Calculations on the elementary step Co(CO)3(NO)* → Co(CO)2(NO)* + CO* over the Si termination of CoSi2(111) in the presence of preadsorbed iodine (5.4 atoms/nm²) (1.12 nm² cell) with rev-vdW-DF2 (remark: this method missed its lab check on clean surfaces' barriers; DFT didn't follow the whole path) yield a reaction barrier measured from the adsorbed reactant of 0.72 eV and an apparent activation barrier, referenced to the gas-phase reactant of 0.42 eV.